First-principles data

## PbSnBr$_2$I$_2$ (space group R3m), neutral missing iodine atom (next to 3 Sn), 24-atom supercell
PBE+D3(BJ) results
remark: doubtful: the moment doesn't fit the electron count, so bands are partly filled on this k-mesh
net spin moment of the cell: 0.778 μB
largest spin moment on one atom: 0.078 μB

## zirconium titanate (space group Pmc2$_1$), nitrogen substitutional on oxygen (next to 2 Zr), sublattice concentration 1/16
LDA+U results
remark: doubtful
net spin moment of the cell: 1 μB
largest spin moment on one atom: 0.842 μB

## ilmenite magnesium titanate, neutral titanium-on-magnesium antisite, 40-atom supercell
DFT (LDA) results
net spin moment of the cell: 2 μB
largest spin moment on one atom: 0.793 μB

## MnBi$_2$Se$_2$Te$_2$ (space group P1), neutral manganese-on-bismuth antisite (site 2 of 2), 28-atom supercell
rVV10 results
remark: doubtful: the moment doesn't fit the electron count, so bands are partly filled on this k-mesh
net spin moment of the cell: 5.887 μB
largest spin moment on one atom: 4.215 μB

## In3GaSe2S2 (space group P3m1), Br substituting for S (site 2 of 2), 1 in 8
r2SCAN+rVV10 results
remark: doubtful: the moment doesn't fit the electron count, so bands are partly filled on this k-mesh
net spin moment of the cell: 0.778 μB
largest spin moment on one atom: 0.049 μB

## cristobalite-like boron phosphate, mercury substitutional on boron, sublattice concentration 1/8
AM05 results
net spin moment of the cell: 1 μB
largest spin moment on one atom: 0.186 μB

## rock-salt PbTe (space group Fm-3m), neutral Pb vacancy, 32-atom cell
DFT (LDA) results
remark: doubtful
net spin moment of the cell: 0.446 μB
largest spin moment on one atom: 0.030 μB

## GeSiO4 (space group C2), Al substituting for Si, 12.5% Al
DFT (PBE) results
net spin moment of the cell: 1 μB
largest spin moment on one atom: 0.148 μB